Task: estimate the PBEsol result for TiSi2O6 (space group #5).
Answer: hole mass (harmonic mean over directions) 2.696 m_e